Calculated properties

DFT (r2SCAN) run on Fe2UCSi (100) surface [No. 63], 7.3-Å-thick slab (remark: doubtful: the cells may be in different spin or electronic states, so their differences needn't come from the stated change) finished: work function = 4.2 eV
BEEF-vdW run on Ca3Rh8In [R3m] finished: density of states within about 0.4 eV of the Fermi level = 1.018 states/eV per atom
rVV10 run on V2Te [P4/nmm], Br substituting for Te, 1 in 8 finished: density of states within about 0.4 eV of the Fermi level = 0.887 states/eV per atom
HSE06+D3 run on PdSe6I2 [No. 2], 2D sheet, number of layers: 1 finished: calculated band gap = 2.2 eV